Calculated properties

- Ga₄Pt₁₃La₆ in Im3̄m, #229: r2SCAN meta-GGA bulk elastic modulus 139 GPa
- C₄H₁₄ClErO₉ in C2/c, #15: r2SCAN+rVV10 bulk elastic modulus 34 GPa